DFT results

DFT-r2SCAN run on Ba2PbO2S2 [P21/m] finished: volume per atom = 24.0 Å3/atom
DFT-HSE06 run on Cl₃Cs₂Tl [Immm, No. 71], using the Cs₂TlBr₃ cell parameters finished: calculated lowest direct bandgap = 5.158 eV